Ge2O3(SO4) [P1]
functional: r²SCAN+U
ΔHf: -1.58 eV/atom